Computed values

Q: What does r2SCAN+rVV10 give for TlAg2BiI6 [R3]?
A: The dNN(Ag–I) is 3.01 Å, the dNN(Bi–I) is 3.05 Å and the dNN(Tl–I) is 3.37 Å.

Task: estimate the DFT-r2SCAN result for Mg2Pd4Pt3 [C2/m].
Answer: L* (CIELAB colour) 83, CIE a* 0.00, b* 3 and C* 3

Task: estimate the DFT-r2SCAN result for Na3Cm2(BO3)3 [Amm2].
Answer: n-type DOS effective mass 0.55 mₑ, electron effective density of states (Nc) at 300 K 1e+19 cm^-3, energy separation to the next conduction band of the same spin 0.62 eV, mh* 3.7 mₑ, hole density-of-states effective mass 5.4 mₑ and effective density of states at the valence band edge at 300 K 3.2e+20 cm^-3

Q: What does DFT-r2SCAN give for Hf10AuSn7 [P-31m]?
A: The mean imaginary part of the interband dielectric function from 800 to 2500 nm is 32.

Task: estimate the DFT-r2SCAN result for Nb3Fe8Zn [R3m] (remark: metallic, and in good metals electrons carry most of the heat).
Answer: B/G 1.72, longitudinal wave velocity 5.82 km s⁻¹, speed of sound (transverse waves) 3.33 km s⁻¹, average sound velocity 3.70 km s⁻¹, θ_Debye 465 K and lower limit of lattice thermal conductivity 1.2 W/mK

Q: What does DFT-r2SCAN give for LaAuInGa [F-43m] (remark: metallic, and in good metals electrons carry most of the heat)?
A: The B/G is 7.09, the longitudinal wave velocity is 3.03 km s⁻¹, the speed of sound (transverse waves) is 1.05 km s⁻¹, the average sound velocity is 1.19 km s⁻¹, the θ_Debye is 124 K and the lower limit of lattice thermal conductivity is 0.35 W/mK.

Task: estimate the r2SCAN+rVV10 shifted to the HSE06 gap result for Ba3Se2Br2 [C2/m].
Answer: principal index of refraction at λ = 589 nm with vibration direction 47° from c 1.93, principal refractive index at 589 nm (32° from a) 1.99 and refractive index along the b axis at 589 nm 2.00

Q: What does DFT-r2SCAN give for La2NiIr4Ga3 [P-4m2]?
A: The on-site magnetic moment m_Ni is 0.74 μB.

Task: estimate the DFT-r2SCAN result for VPtGe [P21/m].
Answer: formation energy per atom -0.5 eV atom⁻¹

Task: estimate the DFT-HSE06 result for CsKLiI3 [Cmcm].
Answer: calculated Eg^dir 4.98 eV, calculated Eg^SOC 4.66 eV and calculated lowest direct bandgap including spin-orbit interaction 4.66 eV

Q: What does DFT-HSE06 give for AlTi4Se4S4 [F-43m]?
A: The max abs(m) in Ti atomic spheres is 0.60 μB.

Q: What does r2SCAN shifted to the HSE06 gap with spin–orbit coupling give for Tl2BiInBr6 [R3]?
A: The calculated E_onset − Eg is 0.03 eV, the E_onset (direct absorption, α = 10/μm) is 2.14 eV, the 589 nm absorption coefficient due to k-conserving transitions is 8.4 per μm and the photovoltaic efficiency limit of a 0.5 μm film from direct optical transitions is 28.0 %.

Q: What does DFT-r2SCAN give for Ba6Sr2Pd [Fm-3m]?
A: The dNN(Ba–Pd) is 3.15 Å and the dNN(Ba–Sr) is 4.54 Å.

Q: What does r2SCAN+rVV10 give for C11H11ClO3 [P21]?
A: The volume per atom is 10 Å^3/atom.

Task: estimate the DFT-r2SCAN result for Ni12SnB5 [Immm].
Answer: unscreened free-electron (Drude) plasma energy 2.82 eV, lowest of the three principal unscreened plasma energies 2.58 eV, lowest plasmon frequency 18.24 eV, LSPR quality factor −ε′/ε″ (λ = 633 nm) 0.33, total solar absorptance of an opaque surface 37 % and T_vis of a 10 nm film 25 %

Task: estimate the r2SCAN+rVV10 result for NaTlB2Br8 [R-3].
Answer: me* (∥ ab) 1.2 mₑ and electron effective mass me* along the c direction 4.0 mₑ

Task: estimate the DFT-HSE06 result for Fr2CuCr4O14·2H2O [P-1].
Answer: calculated Eg^dir 3.81 eV and calculated Eg^SOC 3.80 eV

Q: What does DFT-r2SCAN give for Hf2WSi2 [P4/mbm]?
A: The EFG Vzz (Hf) is -10.8 ×10²¹ V/m², the (Vxx − Vyy)/Vzz at the Hf site is 0.63, the absolute value of eQV_zz/h at the hafnium nucleus is 878 MHz, the maximum hafnium nuclear quadrupole resonance (NQR) frequency is 180 MHz, the EFG Vzz (W) is 12.3 ×10²¹ V/m² and the (Vxx − Vyy)/Vzz at the W site is 0.00.

Task: estimate the DFT-r2SCAN result for YZrGe [I4/mmm].
Answer: saturation magnetisation μ_0M_s 0.12 T and spin polarization ratio at the Fermi level -4 %

Q: What does DFT-r2SCAN give for Er4Rh7Ge6 [Im-3m]?
A: The plasma frequency is 2.80 eV, the root-mean-square Fermi velocity is 3.19 ×10⁵ m/s and the λ × ρ0 is 21.8 ×10⁻¹⁶ Ω m².

Task: estimate the r2SCAN+rVV10 result for C6H6I2N2O [P-1].
Answer: formation energy relative to the convex hull 215 meV per atom, atomization energy per atom 4.62 eV atom⁻¹, volumetric mass density 2.83 g/cm³ and formation enthalpy with spin-orbit coupling -0.173 eV atom⁻¹

Q: What does DFT-r2SCAN give for Hf2RuIn [P4/mmm]?
A: The real part of the dielectric constant at a wavelength of 633 nm is 4.7 and the absorptive part ε2 of the complex permittivity for 633 nm light is 28.

Q: What does r2SCAN+rVV10 give for RbGdCdS3 [Cmcm]?
A: The mean Bader charge on rubidium atoms is 0.84 e, the mean Bader charge on gadolinium atoms is 1.93 e, the mean Bader charge on cadmium atoms is 0.76 e and the mean Bader charge on sulfur atoms is -1.18 e.

Q: What does DFT-r2SCAN give for PaPt2Zn [R-3m]?
A: The ratio of absorption cross-section to particle volume for a small sphere suspended in water at wavelengths of 400 to 700 nm is 13 μm²/μm³ and the ratio of absorption cross-section to particle volume for a small sphere suspended in water at wavelengths of 700 to 1350 nm is 4.8 μm²/μm³.